r2SCAN+rVV10 run on XeF2 adsorbed on bare GaN(10-10), coverage 1.01 per nm², intact (remark: at best metastable, as a reacted form is lower in r2SCAN+rVV10) finished: shortest bond from adsorbate F to surface Ga = 1.95 Å, largest change in Xe-F bond length on adsorption = 0.215 Å